DFT results

| crystal | symmetry | functional | remark | result |
|---|---|---|---|---|
| Ca3GeTe4 | Pmn21 | r2SCAN+rVV10 | - | average QTAIM atomic volume of Ca 14.7 Å³; average QTAIM atomic volume of Ge 22.4 Å³; average QTAIM atomic volume of Te 46.0 Å³ |
| Pd2CoF9 | No. 5 | r2SCAN+U | - | effective density of states in the valence band at 300 K 4.7e+19 cm⁻³; splitting between the top valence band and the next same-spin band 0.64 eV; magnitude of the VBM offset between spin channels 1.12 eV |
| Sc2Na2Sb2O | No. 139 | DFT-r2SCAN | - | real part of the dielectric function at 633 nm 8.3; ε_2 at 633 nm 7.4 |
| PdO2 | No. 58 | DFT-r2SCAN | - | effective mass of electrons 1.80 m₀ |
| Al2GaPdSc4 | No. 166 | DFT-r2SCAN | - | spectral reflectance R(λ) at 450 nm 46 %; spectral reflectance R(λ) at 550 nm 50 %; spectral reflectance R(λ) at 633 nm 50 %; spectral reflectance R(λ) at 650 nm 50 % |
| La2Ag2Ti3O10 | I4/mmm | DFT-r2SCAN | - | formation energy from the elements -2.93 eV/atom |
| InAuPdZr | No. 216 | DFT-r2SCAN | metallic, and in good metals electrons carry most of the heat | ratio of bulk modulus to shear modulus 5.23; compressional wave velocity 4.01 km/s; transverse wave speed c_T 1.56 km/s; average speed of sound 1.77 km/s; Debye temperature 199 K; theoretical minimum κ_L 0.57 W/(m·K) |
| SrBaAs | No. 11 | r2SCAN+rVV10 | - | DOS(E_F) 0.32 per eV per atom |
| AgKCl4 | No. 15 | r2SCAN+SOC | - | magnitude of the valence-band spin splitting 0.00 meV; spin-splitting parameter α of the valence band 0.00 eV Å; spin splitting of the conduction band 0.00 meV; k-linear conduction-band spin-splitting coefficient 0.00 eV Å |
| Fr3Rb2O8 | No. 12 | r2SCAN+rVV10 | - | ω_p 0.47 eV; √⟨v_F²⟩ 0.55 ×10⁵ m/s; interconnect figure of merit ρλ 135 ×10⁻¹⁶ Ω m²; smallest principal plasma frequency 0.23 eV; largest principal value of ω_p 0.71 eV; ρ × λ (best axis) 62.5 ×10⁻¹⁶ Ω m² |
| In2Pd9Te | No. 123 | DFT-r2SCAN | - | maximum ρλ over the transport axes 35.7 ×10⁻¹⁶ Ω m² |
| Rb2ScSe3 | Cmcm | r2SCAN+rVV10 | - | Bader partial charge averaged over Rb sites 0.81 e; Bader partial charge averaged over Sc sites 1.72 e; Bader partial charge averaged over Se sites -1.11 e |
| MgLiBr3 | No. 12 | r2SCAN+rVV10 | - | Br 4p electron count per atom (filled states) 5.7; occupied Br 4p band center relative to the valence band maximum -1.46 eV |
| Zr2MgScO | No. 123 | DFT-r2SCAN | - | unscreened free-carrier plasma energy ħω_p 3.48 eV; smallest principal Drude plasma energy ħω_p 3.20 eV; lowest plasmon energy 8.72 eV; opaque-surface solar absorptance α_sol 45 %; fraction of daylight transmitted by a 10-nm-thick film 27 %; hyperbolic spectral bandwidth Δ(ħω) 0.00 eV |
| AlCo2Y | No. 51 | DFT-r2SCAN | - | theoretical VBM–CBM gap 0.00 eV |
| Mg2RhAl6 | P-3m1 | DFT-r2SCAN | - | nearest-neighbour bond length d(Rh–Al) 2.56 Å; nearest-neighbour bond length d(Mg–Al) 2.98 Å |
| Ra | No. 229 | DFT-r2SCAN | - | elastic modulus c11 10.0 GPa; elastic modulus c12 6.3 GPa; elastic modulus c44 9.7 GPa |
| Zr4CoGa12 | Im-3m | DFT-r2SCAN | - | elastic modulus c11 182 GPa; elastic modulus c12 80.8 GPa; elastic modulus c44 62.3 GPa |
| Sc8P4S3 | C2/m | DFT-r2SCAN | - | imaginary part of the interband dielectric function at 3 eV 8.3; imaginary part of the interband dielectric function at 5 eV 6.9 |
| CuPdCa2N | No. 123 | DFT-r2SCAN | - | formation energy from the elements -0.61 eV/atom |
| Ca3Mg2In2 | Immm | DFT-r2SCAN | - | Bader partial charge averaged over Ca sites 1.29 e; Bader partial charge averaged over In sites -2.33 e |
| Y3Ga11 | Immm | DFT-r2SCAN | - | NN Ga–Ga separation 2.47 Å; nearest-neighbour bond length d(Y–Ga) 3.09 Å |
| CsTlNpBr6 | P-31c | r2SCAN+U | - | Cs 5p electron count per atom (filled states) 6.0; occupied Cs 5p band center relative to the valence band maximum -6.77 eV; Tl 6s electron count per atom (filled states) 2.0; occupied Tl 6s band center relative to the valence band maximum -3.54 eV; Tl 6p electron count per atom (filled states) 0.7; Np 6d electron count per atom (filled states) 2.2 |
| Tl2CeGeS4 | P2/m | DFT-HSE06 | - | theoretical VBM–CBM gap 0.93 eV |